With r2SCAN meta-GGA, we obtain for an O atom (bonded to 2 In, 1 Ga and 1 Zn; 2.94 Å from the defect) at an O vacancy holding one H (charge +1; as H on metal; the missing O was bonded to 3 In and 1 Zn; nearest metals Zn at 2.1 Å, In at 2.1 Å, In at 2.6 Å, In at 2.8 Å and Ga at 3.0 Å) in InGaZnO4 in the amorphous state (remark: not checked against measurements; a learned potential made the glass; the structure isn't a minimum in HSE06; without the cell's charged background, about 0.2 eV higher per unit of positive charge; with the core hole its sign may differ) an initial-state oxygen 1s core-electron binding energy minus its mean value in the film without defects of 0.47 eV and an O 1s binding energy shift in the initial-state approximation, relative to the same atom without the defect of 0.00 eV.